Computed values

formula & symmetry & method & reflectance at a wavelength of 450 nm [%] & reflectance at a wavelength of 550 nm [%] & reflectance at a wavelength of 633 nm [%] & reflectance at a wavelength of 650 nm [%] \\
\hline
Au2Zn8In & C2/m & r²SCAN & 79 & 77 & 77 & 77 \\